Within r²SCAN+D3(BJ), BiSbAs2 [R3m] (-1% uniaxial strain along [1-100]) is found to have a DOS within ~0.2 eV of EF of 0.156 states/eV per atom, a total energy per atom referenced to zero strain of 0.620 meV/atom and an applied uniaxial stress (σ > 0 for tension) of -0.707 GPa.
barium sulfate (BaSO4) [I4_1/amd, No. 141] was studied in PET-OMAD-S (machine-learned potential), where its minimum optical phonon frequency ω_min at the Γ point (imaginary modes negative) equals 68.23 cm^-1.
Within vdW-DF2, Ag2Bi2O2SSe [P4mm, No. 99] is found to have a mean atomic volume of 20.8 Å^3/atom.
Within HSE06, ordered Cd0.5Zn0.5O [R3m, No. 160] is found to have a calculated smallest valence-to-conduction band gap at the same k-point of 1.234 eV.